Task: estimate the PBEsol result for Mg2HgZn2Te5 in R3m.
Answer: elastic stiffness coefficient c13 27.53 GPa, elastic stiffness coefficient c33 74.59 GPa, elastic stiffness coefficient c44 11.93 GPa, ν_VRH 0.339, aggregate compressional wave velocity VP 3.380 km s⁻¹ and polycrystalline shear wave velocity 1.667 km s⁻¹

Q: What does r²SCAN give for AgPd in P-6m2?
A: The elastic stiffness coefficient c13 is 97.70 GPa, the elastic stiffness coefficient c33 is 237.6 GPa, the elastic stiffness coefficient c44 is 34.19 GPa, the ν_VRH is 0.354, the aggregate compressional wave velocity VP is 4.287 km s⁻¹ and the polycrystalline shear wave velocity is 2.035 km s⁻¹.

Task: estimate the LDA result for CuNi2Pb in I4/mmm.
Answer: elastic stiffness coefficient c13 162.9 GPa, elastic stiffness coefficient c33 199.2 GPa, elastic stiffness coefficient c44 64.83 GPa, ν_VRH 0.387, aggregate compressional wave velocity VP 4.323 km s⁻¹ and polycrystalline shear wave velocity 1.858 km s⁻¹

Q: What does HISS give for CaOSrTe in P6_3mc?
A: The elastic stiffness coefficient c13 is 32.20 GPa, the elastic stiffness coefficient c33 is 79.34 GPa, the elastic stiffness coefficient c44 is 25.26 GPa, the ν_VRH is 0.306, the aggregate compressional wave velocity VP is 4.147 km s⁻¹ and the polycrystalline shear wave velocity is 2.191 km s⁻¹.

Task: estimate the BEEF-vdW result for AlB2P2Sb in P3m1.
Answer: elastic stiffness coefficient c13 40.49 GPa, elastic stiffness coefficient c33 248.9 GPa, elastic stiffness coefficient c44 66.81 GPa, ν_VRH 0.201, empirically estimated Vickers hardness 11.30 GPa and aggregate compressional wave velocity VP 7.285 km s⁻¹

Task: estimate the HSE06 result for Hf2RhZr in P4/mmm.
Answer: elastic stiffness coefficient c13 90.17 GPa, elastic stiffness coefficient c33 179.9 GPa, elastic stiffness coefficient c44 72.66 GPa, ν_VRH 0.306, aggregate compressional wave velocity VP 4.248 km s⁻¹ and polycrystalline shear wave velocity 2.244 km s⁻¹

Q: What does PBEsol give for CaLiP in P63/mmc?
A: The elastic stiffness coefficient c13 is 26.25 GPa, the elastic stiffness coefficient c33 is 78.15 GPa, the elastic stiffness coefficient c44 is 46.27 GPa, the ν_VRH is 0.174, the aggregate compressional wave velocity VP is 6.977 km s⁻¹ and the polycrystalline shear wave velocity is 4.384 km s⁻¹.

Task: estimate the HSE06 result for Al4As2NP in R3m.
Answer: elastic stiffness coefficient c13 51.11 GPa, elastic stiffness coefficient c33 207.5 GPa, elastic stiffness coefficient c44 40.41 GPa, ν_VRH 0.346, empirically estimated Vickers hardness 4.799 GPa and aggregate compressional wave velocity VP 6.365 km s⁻¹

Task: estimate the PBEsol result for BeCd3Te5Zn in R3m.
Answer: elastic stiffness coefficient c13 30.39 GPa, elastic stiffness coefficient c33 86.34 GPa, elastic stiffness coefficient c44 15.61 GPa, ν_VRH 0.328, aggregate compressional wave velocity VP 3.448 km s⁻¹ and polycrystalline shear wave velocity 1.746 km s⁻¹

Task: estimate the PBEsol result for FeMn2V3 in P4/mmm.
Answer: elastic stiffness coefficient c13 159.6 GPa, elastic stiffness coefficient c33 462.5 GPa, elastic stiffness coefficient c44 91.73 GPa, maximum local spin moment 0.537 Bohr magnetons, ν_VRH 0.313 and aggregate compressional wave velocity VP 7.240 km s⁻¹

Q: What does PBEsol give for BeRbSb in P-6m2?
A: The elastic stiffness coefficient c13 is 6.83 GPa, the elastic stiffness coefficient c33 is 50.44 GPa, the elastic stiffness coefficient c44 is 14.03 GPa, the ν_VRH is 0.211, the aggregate compressional wave velocity VP is 3.911 km s⁻¹ and the polycrystalline shear wave velocity is 2.366 km s⁻¹.

Q: What does HSE06 give for AlRuY2 in P4/mmm?
A: The elastic stiffness coefficient c13 is 62.16 GPa, the elastic stiffness coefficient c33 is 107.4 GPa, the elastic stiffness coefficient c44 is 59.52 GPa, the ν_VRH is 0.253, the aggregate compressional wave velocity VP is 5.122 km s⁻¹ and the polycrystalline shear wave velocity is 2.946 km s⁻¹.

Task: estimate the SG4 result for MgSc2In in P4/mmm.
Answer: elastic stiffness coefficient c13 55.79 GPa, elastic stiffness coefficient c33 83.28 GPa, elastic stiffness coefficient c44 63.27 GPa, isotropically averaged Drude plasma energy 3.317 eV, intraband plasma energy for polarisation parallel to the basal plane 3.562 eV and unscreened plasma frequency along c 2.764 eV

Q: What does LDA give for At3CsRb2 in P-3m1?
A: The elastic stiffness coefficient c13 is 11.36 GPa, the elastic stiffness coefficient c33 is 16.04 GPa, the elastic stiffness coefficient c44 is 11.40 GPa, the ν_VRH is 0.307, the aggregate compressional wave velocity VP is 2.016 km s⁻¹ and the polycrystalline shear wave velocity is 1.064 km s⁻¹.

Q: What does LDA give for ordered Ba0.25Sr0.75S in P4/mmm?
A: The elastic stiffness coefficient c13 is 18.68 GPa, the elastic stiffness coefficient c33 is 131.1 GPa, the elastic stiffness coefficient c44 is 23.69 GPa, the ν_VRH is 0.250, the aggregate compressional wave velocity VP is 5.007 km s⁻¹ and the polycrystalline shear wave velocity is 2.891 km s⁻¹.

Q: What does PBEsol give for Pd2RhSn in P4/mmm?
A: The elastic stiffness coefficient c13 is 158.9 GPa, the elastic stiffness coefficient c33 is 260.6 GPa, the elastic stiffness coefficient c44 is 80.86 GPa, the ν_VRH is 0.349, the aggregate compressional wave velocity VP is 4.921 km s⁻¹ and the polycrystalline shear wave velocity is 2.370 km s⁻¹.